Ni2Ge [P6_3/mmc], molybdenum on the germanium site, 8.33% Mo substitution by r²SCAN -> density of states within about 0.4 eV of the Fermi level 0.586 states/eV per atom
La2Pt4AlSi3 [C222], lead on the silicon site (4-fold site), substituted fraction x = 1/9 by BLYP -> density of states within about 0.4 eV of the Fermi level 0.526 states/eV per atom
ThHg3 [P6_3/mmc], silver on the mercury site, substituted fraction x = 1/18 by GGA-PBEsol -> density of states within about 0.4 eV of the Fermi level 0.618 states/eV per atom
Ba2YSnO6 [Fm-3m], sulfur on the oxygen site, substituted fraction x = 1/18 by GGA-PBEsol -> density of states within about 0.4 eV of the Fermi level 0.473 states/eV per atom
AuAg2 [Fddd], copper on the gold site, substituted fraction x = 1/8 by HISS -> density of states within about 0.4 eV of the Fermi level 0.231 states/eV per atom
Y6P3TeSe2 [P-1] by LDA -> density of states within about 0.4 eV of the Fermi level 0.331 states/eV per atom
HfNi2Si2 [I4/mmm], Li substituting for Si, 25% Li by HSE -> density of states within about 0.4 eV of the Fermi level 0.458 states/eV per atom
ordered Mg0.8Zn0.2Y [P4/mmm], calcium on the yttrium site (site 2 of 3), 20% Ca substitution by GGA-PBEsol -> density of states within about 0.4 eV of the Fermi level 0.958 states/eV per atom
ordered ScTe0.25Se0.75 [Pm-3m] by LDA -> density of states within about 0.4 eV of the Fermi level 0.715 states/eV per atom
ordered SrCu2Sn0.5Ge1.5 [P-4m2], neutral tin monovacancy, supercell of 40 atoms by r²SCAN -> density of states within about 0.4 eV of the Fermi level 0.409 states/eV per atom
Yb7Au3 [P63mc], Zr substituting for Yb (site 1 of 3), 1 in 28 by GGA-PBEsol -> density of states within about 0.4 eV of the Fermi level 6.037 states/eV per atom
La4As3Se [P2/c] by r2SCAN+D4 -> density of states within about 0.4 eV of the Fermi level 0.273 states/eV per atom
MoFe3Si2 [P4/mmm] by GGA-PBEsol -> density of states within about 0.4 eV of the Fermi level 0.652 states/eV per atom
ordered In0.25Ga0.5Al0.25As [C2/m], neutral antisite aluminum on the gallium sublattice, supercell of 32 atoms by v2-sregTM -> density of states within about 0.4 eV of the Fermi level 0.356 states/eV per atom
MnWB4 [P2_1/m] by GGA-PBEsol -> density of states within about 0.4 eV of the Fermi level 0.381 states/eV per atom, spin polarisation near the Fermi level 10.07 %, largest spin moment on one atom 0.494 μB, energy of mixing from MnB2 and WB2 in the R-3m structure 45.77 meV/atom
A15 V3Si [Pm-3n] by rev-vdW-DF2 -> density of states within about 0.4 eV of the Fermi level 1.280 states/eV per atom
HfNi2ZnAl4 [I4/mmm], tungsten on the hafnium site, substituted fraction x = 1/4 by optB88-vdW -> density of states within about 0.4 eV of the Fermi level 0.323 states/eV per atom
WRu5Si4 [P4/mmm], neutral antisite ruthenium on the tungsten sublattice, supercell of 40 atoms by GGA-PBEsol -> density of states within about 0.4 eV of the Fermi level 0.285 states/eV per atom
LaPtInGa2 [P4/nmm] by r²SCAN -> density of states within about 0.4 eV of the Fermi level 0.417 states/eV per atom
Heusler Co2MnGa [Fm-3m], ruthenium on the cobalt site, substituted fraction x = 1/16 by r²SCAN (remark: doubtful) -> density of states within about 0.4 eV of the Fermi level 0.715 states/eV per atom, spin polarisation near the Fermi level 18.09 %, net spin moment of the cell 33.76 μB, largest spin moment on one atom 3.019 μB
Mg8Pd2Sn3 [Cmmm], neutral Mg vacancy (9-fold site), 26-atom cell by SCAN -> density of states within about 0.4 eV of the Fermi level 0.348 states/eV per atom
Al5AsSe4 [Immm] by LDA -> density of states within about 0.4 eV of the Fermi level 0.331 states/eV per atom
AgAl [I4mm], neutral silver monovacancy (site 2 of 4), supercell of 24 atoms by r²SCAN -> density of states within about 0.4 eV of the Fermi level 0.349 states/eV per atom
Sc4TaS2 [Cmcm] by r²SCAN -> density of states within about 0.4 eV of the Fermi level 0.781 states/eV per atom, shear modulus (Hill average) 43.01 GPa, Young's modulus (Hill average) 111.2 GPa, Poisson's ratio (Hill average) 0.292, longitudinal speed of sound in a polycrystal 5.430 km/s, transverse speed of sound in a polycrystal 2.943 km/s